compound, symmetry, method, computed band gap [eV]
VW3, I4/mmm, DFT-PBEsol, 0.00